r²SCAN predicts that the (30-31) TmZr<sub>5</sub> surface (P-62m) has a workfunction of 3.26 eV.

r²SCAN predicts that NiSb2O4 (P42/mbc) has a formation energy from the elements of -1.36 eV atom⁻¹.

GGA-PBEsol predicts that the (111) surface of Heusler Ni2NbGa (Fm-3m) (no spin) has a surface energy of 2.10 J m⁻².

HSE gives Fe2Ge3O8 (P4332) a formation energy from the elements of -1.67 eV atom⁻¹.

r2SCAN with spin-orbit coupling, by independent particles and with the shift to HSE06's gap, where absorption reaches 1 per μm gives BaGeTeO<sub>6</sub> (P-6c2) (gap: HSE06, wavelength: 589, thickness: 500) (remark: by direct transitions alone, 0.61 eV above the indirect gap) an E(α = 1 μm⁻¹) with SOC of 5.56 eV.

r²SCAN gives the (211) Y<sub>2</sub>MgGe<sub>2</sub> surface (P4/mbm) a surface energy of 1.26 J m⁻².

r²SCAN predicts that TaGa (P4/mmm) has a mass density of 12.78 g/cc, a formation energy with respect to competing phases of 169 meV/atom, an E<sub>coh</sub> of 5.55 eV atom⁻¹ and a total DOS at the Fermi energy of 0.40 per eV per atom.

HSE predicts that Mg<sub>14</sub>HgZnO<sub>16</sub> (P4/mmm) has a formation energy from the elements of -2.49 eV atom⁻¹.

r2SCAN+rVV10 predicts that stannite-type Cu<sub>2</sub>MgSnS<sub>4</sub> has a theoretical VBM–CBM gap of 0.63 eV. When it is measured, the band gap is 1.6 eV.

r²SCAN predicts that LiPdTe (F-43m) has a shear modulus G of 18 GPa and an elastic modulus of 50 GPa.

r²SCAN predicts that the (101) Mg<sub>3</sub>In<sub>5</sub> surface (I4/mmm) has an OH adsorption energy using the regularized-restored SCAN (r²SCAN) functional of -1.53 eV, an OOH adsorption energy using the regularized-restored SCAN (r²SCAN) functional of 2.79 eV and a r2SCAN adsorption energy difference (OH minus OOH) of -4.328 eV.

the study of adsorption in HSE06+D4 (starting from r2SCAN's structures) predicts that the (130) W<sub>3</sub>NiB<sub>3</sub> surface (Cmcm) has a HSE06+D4 adsorption energy of oxygen of -1.81 eV.

HSEsol predicts that RbSn<sub>3</sub>As<sub>3</sub> (Pnma) has a total magnetic moment per atom of 0.00 μ_B/atom.

r2SCANh predicts that Sr<sub>7</sub>Mg<sub>16</sub>PdP<sub>16</sub> (Cm) has a mean atomic volume of 23.0 Å³ per atom.

r²SCAN gives Tb<sub>3</sub>Pt<sub>4</sub>Ga<sub>4</sub> (Immm) a bulk modulus B of 129 GPa.

r2SCAN+rVV10 predicts that ordered NiGe<sub>0.5</sub>Si<sub>0.5</sub> (P2<sub>1</sub>/m) has a mean atomic volume of 12.5 Å³ per atom.

r²SCAN gives MgCrO<sub>4</sub> (C2/m) a formation energy of a surface O vacancy of 3.31 eV.

r²SCAN predicts that Ho<sub>5</sub>Pt<sub>2</sub>Te<sub>2</sub> (Cmcm) (remark: 4f moments left out) has a total magnetic moment per atom of 0.00 μ_B/atom.

r2SCAN+U gives CaMn<sub>4</sub>O<sub>8</sub> (P-1) a bulk modulus B of 96 GPa.

r²SCAN gives Mg2Ag5Ga3 (P4/mmm) a total magnetic moment per atom of 0.00 μ_B/atom.

r²SCAN predicts that the (111) pyrochlore Bi<sub>2</sub>Ir<sub>2</sub>O<sub>7</sub> surface has an E<sub>ads</sub>(H) from r2SCAN of -1.42 eV.

r²SCAN gives ScVO<sub>3</sub> (Pnma) (remark: the magnetic order is undecided) a largest site-resolved magnetic moment of 1.48 μ_B, a magnetization of 0.00 T and a FM stabilisation energy against the most favourable competing order of 0.0 meV per magnetic atom.

RPBE gives the (101) YCoSn surface (Pnma) an adsorption energy of atomic chlorine at the GGA-RPBE level of -2.354 eV.

DD-RSH-CAM with spin-orbit coupling gives orthorhombic-I ZrO<sub>2</sub> (Pbca) a theoretical DD-RSH-CAM minimum direct gap minus fundamental gap of 0.16 eV.